Q: What does r²SCAN give for InGa2P2As (I-4m2) ((001)-plane biaxial strain: +2.4%)?
A: The computed Eg (direct) is 0.929 eV.